Simulation summary

r²SCAN+rVV10 gives the reaction O-[C4H12NSi]* + Ti(NMe2)4 → O-Ti(NMe2)3* + [C4H12NSi]NMe2 (Ti(NMe2)4 = tetrakis(dimethylamido)titanium) at a full inhibitor layer of bis(dimethylamino)dimethylsilane (bound by SiMe2(NMe2)2 + H* → SiC4H12N* + C2H7N; 2.1 per nm²) on a-SiO2 with an OH site density of 4.1 sites/nm² (1.45 nm² cell) (remark: not checked against measurements; one patch of a glass that a learned potential made; the slab has a lower form) a reaction energy to the adsorbed products, relative to the separated reactants of 0.53 eV and a ΔE, separated reactants → separated products of -0.20 eV.